First-principles data

Calculations on the neutral point defect V<sub>In</sub> in InGa<sub>2</sub>P<sub>3</sub> in #186 (36 atoms/cell) with r2SCAN+D3(BJ) yield a largest atomic spin magnetic moment of 0.380 μ_B.